First-principles data

| Formula | Case | Method | Remark | (+2/+1) charge transition level above the VBM of In₀.₅Ga₀.₅As [eV] |
|---|---|---|---|---|
| In vacancy close to the interface between Al₂O₃ and the cation-terminated (001) surface of In₀.₅Ga₀.₅As | 0.3 Å deep in In₀.₅Ga₀.₅As from its bottom cation-terminated (001) interface with Al₂O₃ (interface 2), site with 2 As and 3 O nearest neighbors | r²SCAN | one site in one model; one charge is only metastable; the defect moves or rebonds away from this site; includes a wider rearrangement of the stack; not converged with the cell's size; the same calculation in HSE06 missed its lab check | -0.82 |